Sb-site Hf in rhombohedral antimony(III) telluride (space group R-3m) was studied in DD-RSH-CAM, where its distance from the Hf atom to its nearest neighbour, Te (charge +1) equals 2.90 Å and its displacement of the Hf atom from the lattice site (charge +1) equals 0.21 Å.
Ge-site Hf in rhombohedral germanium telluride was studied in hybrid DFT (HSE06), where its distance from the Hf atom to its nearest neighbour, Te (charge +2) equals 2.90 Å and its displacement of the Hf atom from the lattice site (charge +2) equals 0.43 Å.